r²SCAN on r²SCAN+rVV10 geometries predicts that a surface O atom (bonded to Si, and to Mo of the adsorbate; 0.3 Å below the adsorbate-free surface's top heavy atom) beside the adsorbed product of the step O-Mo(NtBu)2(NMe2)* → O-MoH(NtBu)2* + MeN=CH2 (earlier: Mo(NtBu)2(NMe2)2 binds at O-H and loses NMe2 as HNMe2) on hydroxylated α-cristobalite SiO2(101) (single silanols, 4.9 OH/nm²) (θ = 0.61 nm⁻²) (remark: the product may have lower forms) has a Bader charge of O (ground state) of -1.43 e and a Bader charge of O (with the core hole, counting its charge) of -0.84 e.

harmonic transition-state theory on optB88-vdW//rev-vdW-DF2 predicts that the bond-breaking step that turns adsorbed AlH3Cl into adsorbed AlH3 plus chlorine adatom on Al/Ir-terminated IrAl(110) (remark: the same calculation in rev-vdW-DF2 missed its lab check on barriers; a bond is so stretched that an adsorbate may be little more than its pieces) has a log10 of the forward rate constant in s⁻¹ (200 °C) of 4.8, a log10 of the forward rate constant in s⁻¹ (300 °C) of 6.2, a log10 of the forward rate constant in s⁻¹ (400 °C) of 7.2 and a log10 of the backward rate constant in s⁻¹ (300 °C, per site at unit coverages) of 10.0.

ωB97X-D3(BJ) gives the bimolecular gas-phase addition step CH3OH + MoOCl3 → Mo(CH3O)(OH)Cl3 a Hirshfeld charge on the Mo in the first reactant of 0.76 e, a H-O distance (reacting bond in the second reactant) of 0.96 Å and a H-O Mayer bond order (reacting bond in the second reactant) of 0.98.

r²SCAN+rVV10 predicts that one Ar atom on free-standing pristine graphene (at the transition state for passing through) (remark: bonds of the sheet break open) has a net spin moment of 0.00 μB.

r2SCAN meta-GGA gives a B dopant on a C site in 4H-SiC in P63mc (site 2a, first coordination shell 4 × Si, average site–Si distance 1.89 Å) a Bader charge of the B atom (defect charge 0) of -2.67 e and a Bader charge of the B atom (defect charge -1) of -2.94 e.

PBEsol (partly with r²SCAN force constants) + T-matrix and Boltzmann transport gives a B dopant on a Ga site in corundum-type Ga2O3 (neutral charge state, relaxed off-site B, orientation-averaged) (remark: the same calculation in r2SCAN missed its lab check; the change in the bonds probably reaches beyond the atoms calculated) a threshold defect concentration (lowering the lattice thermal conductivity at 300 K by 10%) of 5.9e+19 cm⁻³.

HISS predicts that a Mn dopant on a Hf site in monoclinic HfO2 in P21/c (spin-polarized, total moment 5 μB at charge state +2 and 4 μB at charge state +1) (remark: the spin is unsure; such values missed their lab check) has a vertical emission energy if radiative (electron capture at charge +2) of 4.52 eV.

r2SCAN meta-GGA gives an O atom (bonded to 4 In; 3.93 Å from the defect) at interstitial H (charge +1; as a hydroxyl; nearest metals In at 2.5 Å, In at 2.6 Å, In at 2.8 Å, In at 2.9 Å and In at 2.9 Å) in amorphous In-Ga oxide (In:Ga = 3:1) (remark: such values missed their lab check; a learned potential made the glass) a quadrupole coupling C_Q of ¹⁷O of 4.22 MHz and a field-gradient asymmetry η of 0.51.